* vanadium solute at the Σ3[1-10](111) symmetrical tilt grain boundary in body-centered cubic molybdenum, segregation site: most compressed Mo, boundary area per solute atom = 0.69 nm²: DFT-r2SCAN (remark: this method missed its lab check) solute binding energy relative to a substitutional site in bulk Mo, negative if bound -0.01 eV